Calculated properties

Q: What does r2SCAN meta-GGA give for Rh7Co (space group Fm-3m, cubic) (remark: not the ground state)?
A: The density of states within about 0.4 eV of the Fermi energy is 1.129 states/eV per atom, the spin polarization ratio near the Fermi energy is -6.23 % and the highest spin moment of any atom is 2.329 Bohr magnetons.

Q: What does DFT (PBEsol) give for Cl substituting for O in CaCuO2 (space group P4/mmm) (1 in 16)?
A: The substitution energy E_sub is 1.96 eV.

Q: What does r2SCAN meta-GGA give for the Si_Al defect (site 1 of 3) in Al7NAs6 (space group R3, rhombohedral) (substituted fraction x = 1/21)?
A: The a is 10.21 Å, the lattice constant c is 9.468 Å, the mean dopant–nearest-neighbour distance is 1.849 Å and the relative change in mean atomic volume is -0.413 %.

Task: estimate the AM05 result for a neutral Ge vacancy in Cs2Hg3Ge2S8 (space group P-1) (30-atom cell, from the pure elements) (remark: doubtful: it includes the strain energy of another functional's geometry).
Answer: formation energy 2.45 eV

Q: What does r²SCAN+D4 give for the (11-20) surface of ordered Ga0.5Al0.5P0.75As0.25 (space group P3m1, trigonal) (film thickness 7.8 Å)?
A: The CBM depth below vacuum is 3.71 eV.

Task: estimate the DFT (PBEsol) result for the (101) surface of LaRhSb2 (space group P4/nmm, tetragonal) (film thickness 12.0 Å).
Answer: density of states within about 0.2 eV of the Fermi energy 0.617 states/eV per atom

Task: estimate the DFT (PBEsol) result for BaAgBiS3 (space group P21/m, monoclinic).
Answer: θ_D from elastic constants 229.5 K

Task: estimate the r2SCAN meta-GGA result for wolfram.
Answer: computed bandgap energy 0.00 eV
In the lab, W (Im-3m) shows a band gap of 0 eV (a metal, no gap).